beta-silicon nitride, P-for-Si substitution neighboring O in an interstitial position, charge 0, Cs symmetry; PBEsol at r2SCAN's lattice; bond length r(O–P) in the defect centre 1.500 angstrom
bare Cu(111), O atom (bonded to P, and to Cu of the surface) of intact adsorbed BuPO3H2, coverage 0.67 per nm²; r2SCAN+rVV10; O–P bond length 1.49 angstrom; O–Cu bond length to the surface 2.02 angstrom; height h above the top non-H atom of the adsorbate-free slab 2.1 angstrom
silylated SiO2 (α-cristobalite, (101) face) with 2.4 –OSi(CH₃)₃ and 2.4 residual OH per nm², O atom (in a molecule with no bond to the surface; bonded to P; accepting an H bond from O) of intact adsorbed BuPO3H2, coverage 0.61 per nm²; r2SCAN+rVV10 (remark: one of several forms of this termination); O–P bond length 1.49 angstrom; accepted H-bond length (H···acceptor, O donor) 1.60 angstrom; height h above the top non-H atom of the adsorbate-free slab -1.9 angstrom